Ir1 La1 Si3 (#107), (100) surface plane, 6.4 Å thick film
functional: PBEsol
work function φ: 4.08 eV

Au1 Hf2, film with its surfaces parallel to the (001) planes, thickness ≈ 12 Å
functional: r2SCAN
work function φ: 4.15 eV

WGeSi (Cmcm), (010) surface, 4.0 Å film
functional: r2SCAN
work function φ: 4.53 eV

Ga1 Sn1 (#194), (10-10) surface plane, 3.8 Å thick film
functional: PBE
work function φ: 4.11 eV

AlCu (P4/mmm), (110) surface, 5.9 Å film
functional: PBE
work function φ: 4.32 eV

rock-salt zirconium mononitride, (110) surface plane, 9.7 Å thick film
functional: WC
work function φ: 2.69 eV
experiment: ZrN (Fm-3m): work function 3.9 eV

Pd1 Pt1 Si2 (#31), (100) surface plane, 7.1 Å thick film
functional: PBEsol
work function φ: 4.88 eV

Hf1 O4 W1 (#65), (010) surface plane, 10.5 Å thick film
functional: PBE
work function φ: 3.36 eV